| compound | symmetry | functional | result |
|---|---|---|---|
| KBa2Mg2Mn3As5 | P4/nmm | r2SCAN+rVV10 | average surface energy γ_avg of the Wulff particle 0.46 J m⁻²; relative area of the most exposed facet family in the Wulff construction 65 %; flatness of the Wulff construction 3.99; particle elongation (Gibbs–Wulff construction) 1; degree of sphericity of the equilibrium crystal habit 0.67; nanoparticle formation energy (size 5 nm) -0.845 eV per atom |
| AgUVO6 | P21/c | r2SCAN+rVV10 | incompressibility 58 GPa |